Calculated properties

| Formula | Functional | Remark | Reaction energy without zero-point or thermal corrections [eV] | ΔG_rxn (200 °C, each gas at 1 bar) [eV] | ΔG_rxn (300 °C, each gas at 1 bar) [eV] | ΔG_rxn (400 °C, each gas at 1 bar) [eV] |
|---|---|---|---|---|---|---|
| reaction of Rh(CH2CHCH2)(CO)2 vapor with 3 equiv of HCOOH gas yielding solid rhodium, 8 equiv of CO gas and 11/2 equiv of H2 gas | optB88-vdW//rev-vdW-DF2 | this method missed its lab check, putting depositions too far uphill | 7.89 | 0.33 | -0.95 | -2.22 |
| reaction 21/5 CuAl(s) + [CuI]3(g) → 4/5 Cu9Al4(s) + AlI3(s) | RPBE//rev-vdW-DF2 | this method missed its lab check, putting depositions too far uphill | -1.96 | -0.97 | -0.78 | -0.60 |
| the reaction Co(CH2CHCH2)(CO)3(g) + 1/2 CH3OH(g) → Co(s) + 3/2 CH2CCH2(g) + 3/2 CO2(g) + 1/2 HCHO(g) | optB88-vdW//rev-vdW-DF2 | this method missed its lab check, putting depositions too far uphill | 1.60 | 0.17 | -0.09 | -0.34 |
| the reaction HfCp2Cl2(g) + 0.541 Si3H8(g) → HfSi(s) + 1.607 CpH(g) + 0.623 SiCl2(g) + 0.9836 C2H4(g) + 0.7541 HCl(g) | r2SCAN+rVV10//rev-vdW-DF2 | this method missed its lab check, putting depositions too far uphill | 3.63 | 1.98 | 1.62 | 1.28 |